Simulation summary

r2SCAN gives RbCrUO6(OH)·H2O (#14) a U 5f electron count per atom (filled states) of 2.6, an occupied U 5f band center relative to the valence band maximum of -1.56 eV, an O 2p electron count per atom (filled states) of 4.7, an occupied O 2p band center relative to the valence band maximum of -2.14 eV, a H 1s electron count per atom (filled states) of 0.3 and an occupied H 1s band center relative to the valence band maximum of -5.62 eV.
r2SCAN+rVV10 gives Ba3Al2Se6 (#15) a Ba 5p electron count per atom (filled states) of 6.0, an occupied Ba 5p band center relative to the valence band maximum of -12.42 eV, an Al 3p electron count per atom (filled states) of 1.8, a Se 4p electron count per atom (filled states) of 5.1 and an occupied Se 4p band center relative to the valence band maximum of -1.65 eV.
r2SCAN predicts that ordered Ba0.6Sr0.4 (#11) has a Ba 5p electron count per atom (filled states) of 6.0 and a centroid of the occupied Ba 5p PDOS (EF = 0) of -14.66 eV.
r2SCAN predicts that La3Pt2Sn4 (#12) has a Sn 5s electron count per atom (filled states) of 1.3, a centroid of the occupied Sn 5s PDOS (EF = 0) of -7.53 eV, a Sn 5p electron count per atom (filled states) of 2.8 and a centroid of the occupied Sn 5p PDOS (EF = 0) of -2.41 eV.
r2SCAN gives Ra3HgGe2O8 (P-3m1) an O 2p electron count per atom (filled states) of 5.2 and an occupied O 2p band center relative to the valence band maximum of -1.58 eV.
r2SCAN predicts that Nb5Sn2Ge (#140) has a Ge 4s electron count per atom (filled states) of 1.2, a centroid of the occupied Ge 4s PDOS (EF = 0) of -9.85 eV, a Ge 4p electron count per atom (filled states) of 2.8 and a centroid of the occupied Ge 4p PDOS (EF = 0) of -4.05 eV.
r2SCAN predicts that AcAg2BSe4 (I222) has an Ag 4d electron count per atom (filled states) of 9.8, an occupied Ag 4d band center relative to the valence band maximum of -4.85 eV, an Ac 6d electron count per atom (filled states) of 1.8, an Ac 5f electron count per atom (filled states) of 0.4, an occupied Ac 5f band center relative to the valence band maximum of -3.51 eV and a B 2p electron count per atom (filled states) of 2.3.
r2SCAN gives Ba4AuIn3 (#123) an In 5p electron count per atom (filled states) of 2.6 and a centroid of the occupied In 5p PDOS (EF = 0) of -1.04 eV.
r2SCAN predicts that LaYAg2Sn2 (#156) has an Ag 4d electron count per atom (filled states) of 9.7, a centroid of the occupied Ag 4d PDOS (EF = 0) of -5.43 eV, a Sn 5s electron count per atom (filled states) of 1.4, a centroid of the occupied Sn 5s PDOS (EF = 0) of -7.81 eV, a Sn 5p electron count per atom (filled states) of 3.2 and a centroid of the occupied Sn 5p PDOS (EF = 0) of -2.37 eV.
r2SCAN predicts that RhPt12Ga3 (#123) has a Ga 4p electron count per atom (filled states) of 2.1 and a centroid of the occupied Ga 4p PDOS (EF = 0) of -5.08 eV.
r2SCAN+rVV10 predicts that Tl2MnSb2S6 (#12) has a Tl 6s electron count per atom (filled states) of 1.8, a centroid of the occupied Tl 6s PDOS (EF = 0) of -4.88 eV, a Tl 6p electron count per atom (filled states) of 1.0, a Mn 3d electron count per atom (filled states) of 5.3, a centroid of the occupied Mn 3d PDOS (EF = 0) of -3.21 eV and a Sb 5s electron count per atom (filled states) of 1.8.
r2SCAN predicts that RbMo3S3 (#176) has a Rb 4p electron count per atom (filled states) of 6.0, a centroid of the occupied Rb 4p PDOS (EF = 0) of -12.30 eV, a Mo 4d electron count per atom (filled states) of 5.1, a centroid of the occupied Mo 4d PDOS (EF = 0) of -3.40 eV, a S 3p electron count per atom (filled states) of 4.7 and a centroid of the occupied S 3p PDOS (EF = 0) of -4.46 eV.